First-principles data

TiO2(B) (C2/m)
functional: revTPSS
calculated minimum vertical band gap: 3.009 eV
expt.: TiO2 (anatase, I41/amd): smallest direct gap = 3.5 eV

WMo2S6, sheet, +2.4% biaxial strain in its plane
functional: HSE06@PBE
calculated minimum vertical band gap: 2.129 eV

NaYAsBr (R3m), -1% biaxial strain in the (0001) plane
functional: revPBE
calculated minimum vertical band gap: 2.101 eV

CdCl2, free-standing 2D crystal
functional: HSE06@PBE
calculated minimum vertical band gap: 5.289 eV

ScN (P63/mmc), (0001) in-plane biaxial strain of +0.75%
functional: PBE0
calculated minimum vertical band gap: 2.973 eV
expt.: unstrained ScN (rock-salt, Fm-3m): smallest direct gap = 2.1 eV

Al3InAs4 (P-43m)
functional: HSE06
calculated minimum vertical band gap: 1.948 eV

ZnSnO2 (P21/m)
functional: LDA
calculated minimum vertical band gap: 1.406 eV

In2GaAlO6 (P-6m2), under uniaxial strain of +1.6% in the [0001] direction, other dimensions fixed
functional: LDA
calculated minimum vertical band gap: 1.683 eV